First-principles data

| Formula | Case | Functional | Remark | Shortest bond length Ti-Si [Å] | Longest bond length Ti-Si [Å] | Bond length Ti-O (to the adsorbate) [Å] |
|---|---|---|---|---|---|---|
| bare C54-TiSi2(001) | surface Ti atom (bonded to 7 Si, and to O of the adsorbate; level with the adsorbate-free surface's top heavy atom; one of 2 alike) beside intact adsorbed Mo(CO)6, coverage 0.64 per nm² | r2SCAN+rVV10 | the thin slab distorts; the surface is metastable, as it has a lower form; at best metastable, as a reacted form is lower | 2.54 | 2.89 | 2.14 |